Simulation summary

We ran DFT-HSE06 on CaCsPS4 (space group P21/m) and found that its calculated band gap is 3.79 eV.
When Au2Cs3I7 (space group I4/mmm) is calculated with r2SCAN+rVV10, the interband ε2 (0.5 eV) is 4.5, the interband ε2 (0.75 eV) is 2.9, the interband ε2 (1 eV) is 3.4, the interband ε2 (1.25 eV) is 5.3, the interband ε2 (1.5 eV) is 5.7 and the interband ε2 (2 eV) is 3.4.